DFT results

PBEsol gives orthorhombic AlBN$_2$ (space group Pmn2$_1$) ((001) biaxial strain, ε = -1%) a V/N of 8 Å³/atom.

HSE12 gives tetragonal Mg$_2$BC$_2$ (space group I4/mmm) a V/N of 11 Å³/atom.

HSE12s gives rhombohedral W$_5$Nb$_2$ (space group R$\bar{3}$m) a V/N of 16 Å³/atom.

PBEsol+SOC gives hexagonal TiBe$_5$ (space group P6/mmm) (same cell size and shape as Be$_5$Hf) an average DOS within approximately ±0.2 eV of the Fermi level of 0.340 states/eV per atom.

When Cr2S3 (hexagonal) is measured, the ordered moment is 2.1 μB (for Cr, neutron diffraction). LC-ωPBE predicts that Cr2S3 (space group R-3c) has a maximum atom-resolved spin moment of 2.952 Bohr magnetons.

Tersoff (force field) gives BeO (space group P42/mnm) (+2% biaxial strain in the (110) plane, other dimensions held) (remark: doubtful: the cell isn't fully relaxed) an energy relative to the unstrained structure of 9.171 meV per atom and a direction-averaged in-plane stress σ$_{ip}$ (positive for tension) of 8.636 GPa.

r2SCAN gives rhombohedral BiSnInAg$_3$ (space group R3) (remark: without LO-TO splitting) a maximum zone-center phonon frequency (no LO-TO splitting) of 186 cm⁻¹.

SevenNet-0 (machine-learned potential) gives AuCd-type PtNb ([001] axis strained uniaxially by -1.6%) a lowest zone-centre optic mode frequency (negative when imaginary) of 64.42 cm⁻¹.

r2SCAN+D4 gives Zn4SeS2Te (space group Cm) (+2.4% uniaxial strain along [100]) a V/N of 22 Å³/atom.

HSE06 gives orthorhombic TiCu$_4$Te$_2$S$_2$ (space group Fmm2) a V/N of 21 Å³/atom.

HSE06 predicts that tetragonal Ga$_2$ScYN$_4$ (space group P4mm) (same cell size and shape as YScIn$_2$N$_4$) has a lowest zone-centre optic mode frequency (negative when imaginary) of -275.3 cm⁻¹.

SevenNet-l3i5 (machine-learned potential) gives Ba2CuO2F (space group R-3m) (+1% biaxial strain in the (0001) plane) a V/N of 23 Å³/atom.

Stillinger-Weber (force field) gives rhombohedral Zn$_4$CdSe$_4$Te (space group R3m) a V/N of 25 Å³/atom.

PBEsol predicts that orthorhombic SnBaSeTe (space group Pmm2) has a calculated minimum direct band gap of 0.695 eV.

r2SCAN+D3(BJ) gives triclinic Sn$_2$PtPdS$_8$ (space group P$\bar{1}$) ((100) biaxial strain, ε = +1.2%) a lowest zone-centre optic mode frequency (negative when imaginary) of 77.81 cm⁻¹.

LMBJ gives NiCN2 (space group R-3m) a magnetic moment of 0.0 μB per atom.

AM05 gives MgAl (space group P4/mmm) (remark: without LO-TO splitting) a maximum zone-center phonon frequency (no LO-TO splitting) of 288 cm⁻¹.

PET-MAD-S 1.6 (machine-learned potential) gives trigonal Al$_4$CuAg$_2$Ir (space group P3m1) ([11$\bar{2}$0] axis strained uniaxially by +0.8%) a V/N of 16 Å³/atom.

r2SCAN+rVV10 gives Ta2WZrSe8 (space group P3m1) an average DOS within approximately ±0.4 eV of the Fermi level of 0.423 states/eV per atom.

PBEsol predicts that rhombohedral Ti$_2$WNbC$_4$ (space group R3m) has an average DOS within approximately ±0.2 eV of the Fermi level of 0.351 states/eV per atom, a shear modulus (VRH average) of 206.1 GPa, a polycrystalline Young's modulus (Hill) of 505.7 GPa, a C11 of 576.6 GPa, a C12 of 155.7 GPa and a C13 of 195.2 GPa.

PBEsol predicts that rhombohedral AuTaTiC (space group R3m) (remark: doubtful) has a phonon contribution to the basal-plane electrical resistivity at room temperature of 45.71 μΩ cm, a c-axis resistivity due to electron-phonon scattering at room temperature of 95.82 μΩ cm, an electron-phonon coupling parameter of 0.230 and a 300 K electron mean free path of 8.835 nm.

PET-MAD-S 1.6 (machine-learned potential) predicts that SrAu5 (space group F-43m) has an incompressibility of 100 GPa.

HSE06 predicts that triclinic AlInZnSeTe$_3$ (space group P1) has an a of 5.972 Å, a unit-cell parameter b of 5.968 Å, a lattice constant c of 7.358 Å, a ρ$_{calc}$ of 5.127 g/cm3 and a mean nearest-neighbor separation of 2.555 Å.

HSE06 gives monoclinic TaPTe (space group C2/m) a V/N of 19 Å³/atom.